First-principles data

the reaction Rh(EtCp)(chd)* + O* → Rh(cyclo[C(CHCH3)CHCHCHCH])(chd)* + OH* on Rh(211) precovered with 7.9 O per nm² (1.78 nm² cell, chd: 1,3-cyclohexadiene) was studied in rev-vdW-DF2 (remark: this method missed its lab check on clean surfaces' barriers; the layer rearranges into a higher form than its reference, and a lower one may exist; an adsorbate's ring lies on the surface, and has nearly left its metal), where its reaction barrier referenced to the separately adsorbed reactants equals 1.07 eV. cyclo[C(O)CCH₂CHCCCH₂CH₂]_ad + O_ad → cyclo[C(O)CCHCHCCCH₂CH₂]_ad + OH_ad on the (100) surface of Ir was studied in optB88-vdW//rev-vdW-DF2 (remark: the same calculation in rev-vdW-DF2 missed its lab check), where its reaction barrier referenced to the separately adsorbed reactants equals 1.40 eV.